DFT results

Compound, Symmetry, Case, Functional, Remark, Core energy (core radius b) [eV/Å], Line energy (core and elastic parts) [eV/Å], Prelogarithmic elastic factor [eV/Å], Excess volume per unit length [Å³/Å]
TeZn, "F-43m, No. 216", "perfect 0° (screw) dislocation, Burgers vector 1/2⟨110⟩, line along ⟨110⟩, core structure: shuffle set, in the middle of a six-membered ring, dipole array with cores 21 Å apart", DFT-r2SCAN, not checked against measurements, 0.288, 0.530, 0.218, 1.0